First-principles data

We ran Boltzmann equation in r²SCAN on Ag2InGaS4 (I-4) (temperature: 600) and found that its r2SCAN BTE mode-averaged phonon linewidth normalized by frequency at 600 K is 9.35 %.
We ran Boltzmann equation in r²SCAN+rVV10 on AgAlTe2 (I-42d) (temperature: 600) and found that its r2SCAN BTE mode-averaged phonon linewidth normalized by frequency at 600 K is 6.84 %.
When hexagonal OSeSrZn (P6_3mc) (temperature: 600) is calculated with Boltzmann equation in r²SCAN, the r2SCAN BTE mode-averaged phonon linewidth normalized by frequency at 600 K is 3.50 %.
We ran Boltzmann equation in r²SCAN on tetragonal AgInTe4Zn2 (I-42m) (temperature: 600) and found that its r2SCAN BTE mode-averaged phonon linewidth normalized by frequency at 600 K is 4.48 %.